First-principles data

LAK predicts that trigonal MgZn2SeTe2 (P3m1) has a calculated widest gap near the Fermi level of 1.339 eV and a calculated gap between filled and empty levels of 1.339 eV.
HSE gives the (110) surface of Ti4WRu3 (P4/mmm) (6.5 Å film) a work function of 4.6 eV.
r²SCAN gives a (10-10) slab of hR24-tungsten triboride (R-3m) (film thickness 6.0 Å) a surface energy of 3.7 J/m2.
TM gives monoclinic TiSbTe (C2/m) (remark: doubtful: the average over energy may be far from the value at the Fermi level itself, and can even change the other way) a density of states within about 0.4 eV of the Fermi level of 0.288 states/eV per atom.
DFT-LDA gives a (11-20) slab of hexagonal MgCuP (P63mc) (film thickness 3.9 Å) (remark: doubtful: it includes the strain energy of another functional's geometry) a surface energy of 1.3 J/m2.
GGA-PBEsol gives trigonal WTi2O6 (P-31m) a volume of 10 Å³/atom.
GGA-PBEsol predicts that the (001) surface of Al (P4132) (8.7 Å film) has a density of states within about 0.2 eV of the Fermi level of 0.395 states/eV per atom.
r2SCAN+SOC predicts that a neutral Ga-on-P antisite (site 1 of 2) in Ga8P2As3Sb3 (Pm) (32-atom cell, from the pure elements) (remark: doubtful: it includes the strain energy of another functional's geometry) has a formation energy of 1.6 eV.
SevenNet-0 (machine-learned potential) predicts that a neutral C vacancy (site 6 of 7) in Hf4Nb2TiC7 (Imm2) (28-atom cell, from the pure elements) has a formation energy of 0.9 eV.
HSE predicts that a neutral O interstitial in tetragonal LaFe4Al8 (I4/mmm) (26-atom simulation cell, with respect to the elemental phases) (remark: doubtful: it includes the strain energy of another functional's geometry) has a formation energy of -2.5 eV.
SevenNet-0 (machine-learned potential) predicts that the (0001) surface of InCrO3 (R-3) (9.4 Å film) has a surface energy of 0.8 J/m2.
rev-vdW-DF2 gives a (100) slab of tetragonal La4Sn2O (I4/mmm) (film thickness 12.1 Å) a work function of 3.1 eV.
GGA-PBEsol predicts that a neutral H interstitial in tetragonal Cs2MnF2Cl4 (I4/mmm) (36-atom host supercell) has a calculated widest gap near the Fermi level of 0.520 eV and a calculated gap between filled and empty levels of 0.520 eV.
r2SCAN+SOC gives a neutral Au-on-Hf antisite in HfZrAu2Ge4 (P4mm) (32-atom cell, from the pure elements) (remark: doubtful: it includes the strain energy of another functional's geometry) a formation energy of 3.2 eV.
r²SCAN gives CaZrFe4Si4 (P4/mmm) (remark: doubtful: it relaxed to a cell whose proportions differ from the given one's by over 8%) a density of states within about 0.4 eV of the Fermi level of 0.455 states/eV per atom, a spin polarisation near the Fermi level of -8.39 % and a largest spin moment on one atom of 2.566 μB.
optB88-vdW gives the (10-10) surface of Sc2ZrN3 (P-3m1) (5.5 Å film) (remark: doubtful: it includes the strain energy of another functional's geometry) a surface energy of 3.0 J/m2.
GGA-PBEsol gives the (100) surface of Zr3TiN4 (I4/mmm) (11.2 Å film) a surface energy of 1.5 J/m2.
BLYP predicts that a (10-10) slab of hexagonal La3Pd2CuAl3 (P-62m) (film thickness 18.8 Å) (remark: doubtful: it includes the strain energy of another functional's geometry) has a surface energy of 0.9 J/m2.
PBEsol+D3(BJ) gives monoclinic AlB5N6 (C2) (remark: doubtful: it includes the strain energy of another functional's geometry) a formation energy of -1.3 eV/atom.
HSE gives Cd2SnS4 (I-42m) a density of 4.118 g/cm³, a mean distance to the nearest neighbour of 2.442 Å and a mean distance from S to its 3 nearest neighbours of 2.502 Å.
SevenNet-l3i5+D3(BJ) (machine-learned potential) gives neutral In on the Bi site in monoclinic InBiO4 (P2/c) (24-atom simulation cell, with respect to the elemental phases) a formation energy of 1.0 eV.
r2SCAN+rVV10 gives substitutional Cl on the Se site (6-fold site) in monoclinic K2PbZrSe4 (P2/m) (substituted fraction x = 1/16) a calculated widest gap near the Fermi level of 0.484 eV and a calculated gap between filled and empty levels of 0.484 eV.
HSE predicts that monoclinic Cd2Si2SbAs3 (C2) has an elastic Debye temperature of 286.2 K.
GGA-PBEsol gives a (101) slab of tetragonal RhPdBi4 (P4/mmm) (film thickness 3.9 Å) a work function of 4.3 eV.
GGA-PBEsol predicts that a neutral Zr monovacancy (next to 3 C and 3 N) in rhombohedral Zr8C4N3O (R-3m) (32-atom simulation cell, with respect to the elemental phases) has a formation energy of 6.4 eV.
r²SCAN gives substitutional Sn on the Cu site (site 2 of 2) in famatinite Cu3SbS4 (I-42m) (substituted fraction x = 1/12) a lattice constant a of 5.459 Å, a lattice constant c of 10.90 Å, a mean distance from the doped site to its 4 nearest neighbours of 2.448 Å and a change in volume per atom of 4.809 %.
r2SCAN+rVV10 predicts that the (10-10) surface of Nb2Co3Sn (P63/mmc) (8.6 Å film) has a surface energy of 3.0 J/m2.
SG4 gives Ti substituting for Sc in ScCu2Si2 (I4/mmm) (1 in 5) a substitution energy of 1.1 eV.
GGA-PBEsol predicts that tetragonal SrMgPt2Zn (I-4m2) has a density of states within about 0.2 eV of the Fermi level of 0.369 states/eV per atom, a shear modulus (Hill average) of 29.67 GPa, a Young's modulus (Hill average) of 79.98 GPa, an elastic constant C11 of 113.7 GPa, an elastic constant C12 of 58.84 GPa and an elastic constant C13 of 79.88 GPa.
GGA-PBEsol gives a neutral Mn monovacancy in rhombohedral Nb2Mn3Ge (R-3m) (24-atom host supercell) a density of states within about 0.4 eV of the Fermi level of 1.131 states/eV per atom, a spin polarisation near the Fermi level of 28.45 % and a largest spin moment on one atom of 1.050 μB.
r2SCAN-L gives a neutral Si monovacancy (next to 1 Mo, 5 Si and 4 W) in tetragonal TaWMoSi6 (I4mm) (36-atom host supercell) a density of states within about 0.4 eV of the Fermi level of 0.312 states/eV per atom.
optB88-vdW gives monoclinic MoRuGe2 (P21) a volume of 15 Å³/atom.